Calculated properties

crystal, space group, method, volume [Å³ per atom]
In₃Ga₃SbP₅, #157, DFT-PBEsol, 23.9
NiCuAl₂, #123, DFT (LDA), 11.8
Hf2TaC3, Immm, PET-OMat-S (machine-learned potential), 12.0
Zn3HgS2Te2, P3m1, DFT-PBEsol, 25.0